DFT results

Crystal, Symmetry, Case, Theory, D(E) averaged from about 0.2 eV below to about 0.2 eV above EF [states/eV per atom], Fermi velocity averaged over the Fermi surface [10⁵ m/s]
NbRu3, "I4/mmm, No. 139", same cell size and shape as NbAl3, DFT-r2SCAN, 1.216, 3.881